We ran r²SCAN on Ti solute in ScAl intermetallic in Pm-3m (chemical-potential range limited by precipitation of the pure elements or by vacancies forming spontaneously, without other compounds as competing phases) (remark: this method missed its lab check; this route is in doubt) and found that its equilibrium activation energy of diffusion by Sc vacancies, from its most stable site (Sc-rich) is 4.18 eV, its equilibrium activation energy of diffusion by Al vacancies, from its most stable site (Sc-rich) is 3.47 eV, its equilibrium activation energy of diffusion by Sc vacancies, from its most stable site (Al-rich) is 1.88 eV and its equilibrium activation energy of diffusion by Al vacancies, from its most stable site (Al-rich) is 5.10 eV.